Formula & Symmetry & Theory & Result \\
\hline
SrLaGe3 & Cmcm & r2SCAN meta-GGA & nearest neighbours (Ge–Ge) 2.50 Å; nearest neighbours (Sr–Ge) 3.17 Å; nearest neighbours (La–Ge) 3.33 Å \\
InCuO3 & R3m & r2SCAN meta-GGA & nearest neighbours (Cu–O) 1.84 Å; nearest neighbours (In–O) 2.16 Å \\
Sr2MnRh4As3 & P-4m2 & r2SCAN meta-GGA & nearest neighbours (Rh–As) 2.46 Å; nearest neighbours (Mn–Rh) 2.50 Å; nearest neighbours (Sr–As) 3.23 Å \\
Ti6Sr2O11N2 & Cm & r2SCAN meta-GGA & nearest neighbours (Ti–O) 1.74 Å; nearest neighbours (Ti–N) 1.85 Å; nearest neighbours (Sr–O) 2.56 Å \\
Ga2Ag2La & P4/nmm & r2SCAN meta-GGA & nearest neighbours (Ag–Ga) 2.55 Å; nearest neighbours (La–Ag) 3.38 Å \\
BaCoAl4Si2 & P4/mmm & r2SCAN meta-GGA & nearest neighbours (Co–Al) 2.47 Å; nearest neighbours (Si–Si) 2.50 Å; nearest neighbours (Ba–Si) 3.23 Å \\
Al7Pd4Ba3 & C2/m & r2SCAN meta-GGA & nearest neighbours (Pd–Al) 2.50 Å; nearest neighbours (Al–Al) 2.66 Å; nearest neighbours (Ba–Pd) 3.13 Å \\
MoW4V2 & P1 & r2SCAN meta-GGA & nearest neighbours (V–W) 2.66 Å; nearest neighbours (W–Mo) 2.67 Å; nearest neighbours (W–W) 2.69 Å \\
RhFe3 & Immm & r2SCAN meta-GGA & nearest neighbours (Fe–Fe) 2.53 Å; nearest neighbours (Fe–Rh) 2.54 Å \\
SnAu4La2Sb & P-3m1 & r2SCAN meta-GGA & nearest neighbours (Au–Au) 2.90 Å; nearest neighbours (Au–Sn) 2.92 Å; nearest neighbours (Au–Sb) 2.96 Å; nearest neighbours (La–Au) 3.08 Å \\
Sc2HfNi4Ge2Si2 & Immm & r2SCAN meta-GGA & nearest neighbours (Ni–Si) 2.34 Å; nearest neighbours (Ni–Ge) 2.41 Å; nearest neighbours (Hf–Ge) 2.72 Å; nearest neighbours (Sc–Ni) 2.74 Å \\
ScFeGa5 & P4/mmm & r2SCAN meta-GGA & nearest neighbours (Fe–Ga) 2.45 Å; nearest neighbours (Ga–Ga) 2.63 Å; nearest neighbours (Sc–Ga) 2.88 Å \\
Mg3Pd2In2 & R-3m & r2SCAN meta-GGA & nearest neighbours (Pd–In) 2.69 Å; nearest neighbours (Mg–Pd) 2.70 Å; nearest neighbours (Mg–Mg) 2.92 Å \\
C6H14Bi2I8N2O4S2 & P2_1 & r2SCAN+rVV10 & nearest neighbours (Bi–I) 2.90 Å \\
InNi4Ca2Ge3 & P-4m2 & r2SCAN meta-GGA & nearest neighbours (Ni–Ge) 2.34 Å; nearest neighbours (Ni–In) 2.52 Å; nearest neighbours (Ca–Ni) 3.14 Å \\
CsBaMoF6 & Imma & r2SCAN+U & nearest neighbours (Mo–F) 2.05 Å; nearest neighbours (Ba–F) 2.53 Å; nearest neighbours (Cs–F) 3.05 Å \\